| compound | symmetry | case | theory | remark | result |
|---|---|---|---|---|---|
| InGaSbP | No. 129 | fixed InGaSbAs cell | DFT-LDA | doubtful | DOS near EF (about ±0.2 eV) 0.372 states/eV per atom |
| tantalum tungsten molybdenum arsenide (TaWMo2As4) | No. 38 | - | TPSS | - | DOS near EF (about ±0.2 eV) 0.413 states/eV per atom |
| scandium hafnium nitride (ScHf2N2) | No. 71 | - | r2SCAN meta-GGA | - | DOS near EF (about ±0.2 eV) 0.460 states/eV per atom; direction-averaged ωp 4.394 eV; bulk resistivity × MFP, directional mean 13.43 10⁻¹⁶ Ω m² |
| A15 V3Al | - | [110] axis strained by +1.5%, remaining dimensions unchanged | r2SCAN meta-GGA | - | DOS near EF (about ±0.2 eV) 1.201 states/eV per atom; spin polarization P close to the Fermi level -22.37 %; maximum atom-resolved spin moment 0.463 Bohr magnetons |
| B19 TiPd | No. 51 | +1.2% equibiaxial strain in (100) | r2SCAN meta-GGA | - | DOS near EF (about ±0.2 eV) 1.042 states/eV per atom; average electron speed at the Fermi level 3.139 10⁵ m/s; strain energy 2.678 meV/atom; avg. in-plane stress (+ = tension) 2.602 GPa |
| vanadium tungsten niobium carbide (VW2NbC4) | No. 65 | - | GGA-PBEsol | - | DOS near EF (about ±0.2 eV) 0.473 states/eV per atom; polycrystalline shear modulus in the Voigt-Reuss-Hill approximation 212.5 GPa; aggregate Young's modulus Y (VRH) 532.0 GPa; Poisson's ratio (Hill) 0.252; polycrystalline P-wave velocity 7.451 km/s; polycrystalline transverse sound velocity 4.290 km/s |
| intermetallic Mg2Sc3Ag | No. 123 | - | WC | - | DOS near EF (about ±0.2 eV) 1.083 states/eV per atom |
| intermetallic V3Pd2 | No. 139 | fixed V3Au2 cell | rev-vdW-DF2 | - | DOS near EF (about ±0.2 eV) 0.966 states/eV per atom |
| intermetallic TaNi5 | No. 216 | - | GGA-PBEsol | - | DOS near EF (about ±0.2 eV) 0.741 states/eV per atom |
| PbSi3C3Sn | Pm | on the lattice of GeSi3C3Sn | GGA-PBEsol | - | DOS near EF (about ±0.2 eV) 0.209 states/eV per atom |
| silver copper oxide (AgCuO2) | No. 12 | - | r2SCAN meta-GGA | - | DOS near EF (about ±0.2 eV) 0.208 states/eV per atom; average electron speed at the Fermi level 1.876 10⁵ m/s |
| iridium aluminum germanide (Ir5Al4Ge) | No. 123 | -1% axial strain in the [110] direction | HSE06 hybrid DFT | - | DOS near EF (about ±0.2 eV) 0.184 states/eV per atom; longitudinal stress in uniaxial tension (+) or compression (−) -3.067 GPa |
| TaVGe | Imma | - | r2SCAN meta-GGA | - | DOS near EF (about ±0.2 eV) 0.646 states/eV per atom |
| intermetallic Mg2Zr2Al | No. 139 | - | rev-vdW-DF2 | - | DOS near EF (about ±0.2 eV) 0.624 states/eV per atom |
| Ge3Sn6C | No. 160 | - | r2SCAN meta-GGA | - | DOS near EF (about ±0.2 eV) 0.131 states/eV per atom |
| intermetallic NbW | No. 65 | at p = 5 GPa | GGA-PBEsol | - | DOS near EF (about ±0.2 eV) 0.579 states/eV per atom; average electron speed at the Fermi level 8.004 10⁵ m/s; direction-averaged ωp 8.347 eV; bulk resistivity × MFP, directional mean 6.592 10⁻¹⁶ Ω m² |
| Ti4TaW3Al2 | P4mm | - | HISS | - | DOS near EF (about ±0.2 eV) 0.482 states/eV per atom |
| tantalum tungsten germanide (TaW2Ge6) | No. 21 | - | r2SCAN meta-GGA | - | DOS near EF (about ±0.2 eV) 0.324 states/eV per atom |
| intermetallic WRuNi2 | No. 119 | - | DFT-LDA | - | DOS near EF (about ±0.2 eV) 0.885 states/eV per atom; average electron speed at the Fermi level 2.819 10⁵ m/s |
| intermetallic NiRh2 | No. 71 | - | DFT-LDA | - | DOS near EF (about ±0.2 eV) 1.703 states/eV per atom; average electron speed at the Fermi level 2.691 10⁵ m/s |
| intermetallic Sc2Ni2Ga | No. 71 | - | vdW-DF2 | - | DOS near EF (about ±0.2 eV) 0.772 states/eV per atom |
| full-Heusler VRu2Si | - | at p = 2.5 GPa | r²SCAN-L | not the ground state | DOS near EF (about ±0.2 eV) 0.615 states/eV per atom; average electron speed at the Fermi level 1.929 10⁵ m/s; spin polarization P close to the Fermi level 96.57 %; maximum atom-resolved spin moment 0.972 Bohr magnetons |
| intermetallic Nb2Ga | No. 139 | - | MS2 | - | DOS near EF (about ±0.2 eV) 0.966 states/eV per atom; average electron speed at the Fermi level 2.813 10⁵ m/s |
| platinum bismuth telluride (PtBiTe) | No. 31 | - | MVS | - | DOS near EF (about ±0.2 eV) 0.520 states/eV per atom |